{"formula": "Σ9 (221)[1-10] symmetric tilt grain boundary in bcc W", "xc": "r2SCAN", "r_void,max (void center to nearest nucleus) [Å]": 2.18}